Nb2Sn (space group Fmmm) by PBEsol+DMFT => largest screened d-shell local moment in the paramagnetic phase 0.070 μB, maximum short-time (τ = 0) d-shell moment 1.744 μB, effective mass enhancement 1.113
HfVCN (space group P-6m2), at the lattice parameters of HfNbCN by PBEsol+DMFT => largest screened d-shell local moment in the paramagnetic phase 0.253 μB, maximum short-time (τ = 0) d-shell moment 1.799 μB, effective mass enhancement 1.274
TaNbAs2 (space group Pc) by PBEsol+DMFT => largest screened d-shell local moment in the paramagnetic phase 0.078 μB, maximum short-time (τ = 0) d-shell moment 1.728 μB, effective mass enhancement 1.048
LaRhH6 (space group R-3m) by PBEsol+DMFT => largest screened d-shell local moment in the paramagnetic phase 0.048 μB, maximum short-time (τ = 0) d-shell moment 1.121 μB
Cu4MnSe4 (space group I-42m), under 4 GPa pressure by PBEsol+DMFT => largest screened d-shell local moment in the paramagnetic phase 3.687 μB, maximum short-time (τ = 0) d-shell moment 3.837 μB
TaNiIr2 (space group I-4m2) by PBEsol+DMFT => largest screened d-shell local moment in the paramagnetic phase 0.141 μB, maximum short-time (τ = 0) d-shell moment 1.067 μB, effective mass enhancement 1.160
NaMoTl2F6 (space group Fm-3m), (111) in-plane biaxial strain of +2% by PBEsol+DMFT => largest screened d-shell local moment in the paramagnetic phase 2.861 μB, maximum short-time (τ = 0) d-shell moment 2.957 μB
TaTiSi (space group I4/mmm) by PBEsol+DMFT => largest screened d-shell local moment in the paramagnetic phase 0.219 μB, maximum short-time (τ = 0) d-shell moment 1.643 μB, effective mass enhancement 1.197
TiWN (space group P31m) by PBEsol+DMFT => largest screened d-shell local moment in the paramagnetic phase 0.065 μB, maximum short-time (τ = 0) d-shell moment 1.520 μB, effective mass enhancement 1.114
Cu2MnSiS3Te (space group Cm) by PBEsol+DMFT (remark: not the ground state) => largest screened d-shell local moment in the paramagnetic phase 4.775 μB, maximum short-time (τ = 0) d-shell moment 4.799 μB
Mn2CoZn (space group P4mm) by PBEsol+DMFT => largest screened d-shell local moment in the paramagnetic phase 3.511 μB, maximum short-time (τ = 0) d-shell moment 3.654 μB
HfTiSe2Te2 (space group P2/m) by PBEsol+DMFT => largest screened d-shell local moment in the paramagnetic phase 0.118 μB, maximum short-time (τ = 0) d-shell moment 1.506 μB, effective mass enhancement 1.116
Zn2RhCu (space group P4mm) by PBEsol+DMFT => largest screened d-shell local moment in the paramagnetic phase 0.069 μB, maximum short-time (τ = 0) d-shell moment 1.061 μB, effective mass enhancement 1.087
SrFeCoP2 (space group I-4m2) by PBEsol+DMFT => largest screened d-shell local moment in the paramagnetic phase 0.161 μB, maximum short-time (τ = 0) d-shell moment 1.696 μB, effective mass enhancement 1.227
Y3NiLi2Al3 (space group P-62m) by PBEsol+DMFT => largest screened d-shell local moment in the paramagnetic phase 0.055 μB, maximum short-time (τ = 0) d-shell moment 0.994 μB, effective mass enhancement 1.031
Gd2MnFe2 (space group Immm) by PBEsol+DMFT => largest screened d-shell local moment in the paramagnetic phase 0.784 μB, maximum short-time (τ = 0) d-shell moment 2.221 μB, effective mass enhancement 1.800
cobalt sulfarsenide (space group Pmn2_1), shear strain of +1.2% between the [010] and [001] directions by PBEsol+DMFT => largest screened d-shell local moment in the paramagnetic phase 0.000 μB, maximum short-time (τ = 0) d-shell moment 1.323 μB
CsNaMoCl6 (space group P312) by PBEsol+DMFT => largest screened d-shell local moment in the paramagnetic phase 1.859 μB, maximum short-time (τ = 0) d-shell moment 2.253 μB
WRh5 (space group P-62m) by PBEsol+DMFT => largest screened d-shell local moment in the paramagnetic phase 0.101 μB, maximum short-time (τ = 0) d-shell moment 1.295 μB, effective mass enhancement 1.177
molybdenum phosphide (space group P-6m2), shear strain of +2.4% between the [11-20] and [0001] directions by PBEsol+DMFT => largest screened d-shell local moment in the paramagnetic phase 0.074 μB, maximum short-time (τ = 0) d-shell moment 1.717 μB, effective mass enhancement 1.090
L12 TaRh3 by PBEsol+DMFT => largest screened d-shell local moment in the paramagnetic phase 0.062 μB, maximum short-time (τ = 0) d-shell moment 1.263 μB, effective mass enhancement 1.131
ZrTi2S5Se (space group Cm), at the lattice parameters of ZrSn2S5Se by PBEsol+DMFT => largest screened d-shell local moment in the paramagnetic phase 0.042 μB, maximum short-time (τ = 0) d-shell moment 1.416 μB
Pd4CuIn (space group P3m1), on the lattice of Ag4CuIn by PBEsol+DMFT => largest screened d-shell local moment in the paramagnetic phase 0.126 μB, maximum short-time (τ = 0) d-shell moment 0.663 μB, effective mass enhancement 1.165
V3Mn (space group Cmmm) by PBEsol+DMFT => largest screened d-shell local moment in the paramagnetic phase 0.202 μB, maximum short-time (τ = 0) d-shell moment 1.996 μB, effective mass enhancement 1.296
AgRhSe2 (space group R-3m) by PBEsol+DMFT => largest screened d-shell local moment in the paramagnetic phase 0.000 μB, maximum short-time (τ = 0) d-shell moment 1.169 μB, effective mass enhancement 1.038
Co3Ge (space group Pm-3m) by PBEsol+DMFT => largest screened d-shell local moment in the paramagnetic phase 0.690 μB, maximum short-time (τ = 0) d-shell moment 1.552 μB, effective mass enhancement 2.214
Ta4Nb4MnFe (space group Cmmm) by PBEsol+DMFT => largest screened d-shell local moment in the paramagnetic phase 0.471 μB, maximum short-time (τ = 0) d-shell moment 1.881 μB, effective mass enhancement 1.220
MoRh (space group R-3m) by PBEsol+DMFT => largest screened d-shell local moment in the paramagnetic phase 0.069 μB, maximum short-time (τ = 0) d-shell moment 1.784 μB, effective mass enhancement 1.148
ScRh2Si2 (space group I4/mmm) by PBEsol+DMFT => largest screened d-shell local moment in the paramagnetic phase 0.038 μB, maximum short-time (τ = 0) d-shell moment 1.164 μB, effective mass enhancement 1.035
niobium gallium carbide (space group R3m) by PBEsol+DMFT => largest screened d-shell local moment in the paramagnetic phase 0.095 μB, maximum short-time (τ = 0) d-shell moment 1.694 μB, effective mass enhancement 1.078
NiAl2 (space group P-3m1) by PBEsol+DMFT => largest screened d-shell local moment in the paramagnetic phase 0.044 μB, maximum short-time (τ = 0) d-shell moment 0.946 μB, effective mass enhancement 1.120
ZrCoNiSi2 (space group I-4m2), +2% uniaxial strain along [001] by PBEsol+DMFT => largest screened d-shell local moment in the paramagnetic phase 0.376 μB, maximum short-time (τ = 0) d-shell moment 1.383 μB, effective mass enhancement 1.454